non-crystalline Al₂O₃ layer over a non-crystalline InGaZn₄O₇ underlayer, O vacancy with added N (charge -1; 2.1 Å into the amorphous InGaZn4O7 from the interface; nearest its centre are N at 0.0 Å, Zn at 1.9 Å and Zn at 1.9 Å) in a stack by PBEsol on HSE06 geometries (remark: atoms' shifts narrowly missed their lab check; one small model of the interface) -> initial-state contribution to the defect-induced Zn 2p binding-energy shift ΔE_B, averaged over 4 atoms at a distance of 1.9 Å from the defect center -0.42 eV, defect-induced initial-state O 1s binding-energy shift for one atom 2.9 Å from the defect center (lower-valued of 2 site types at that distance) -0.49 eV, defect-induced O 1s core-level binding energy shift (initial-state approximation, single atom at 2.9 Å from the defect centre, higher-valued of 2 groups there) -0.41 eV, defect-induced O 1s core-level binding-energy shift without final-state effects, for an individual atom 3.1 Å from the defect centre -0.39 eV, defect-induced O 1s core-level binding-energy shift without final-state effects, for an individual atom 3.2 Å from the defect centre -0.24 eV, initial-state contribution to the defect-induced O 1s binding-energy shift ΔE_B, averaged over 2 atoms at a distance of 3.3 Å from the defect center -0.27 eV